When monoclinic ordered Hf0.75Zr1.25Al (Cm) is calculated with r2SCAN, the avg. distance from Zr to its 12 NNs is 3.123 Å and the avg. distance from Hf to its 12 NNs is 3.115 Å.